solid Cr(C8H13O3)3 (C8H13O3 has SMILES CC([O-])=CC(=O)OC(C)(C)C), molecular solid, space group: P21/c, formula units per primitive cell: 4, packing: hypothetical, from the Fe analog; rev-vdW-DF2; average Cr-O bond distance: 1.962 angstrom; smallest intermolecular H–H separation: 2.03 angstrom; shortest non-bonded C...H distance between molecules: 2.75 angstrom; shortest non-bonded O...H distance between molecules: 2.51 angstrom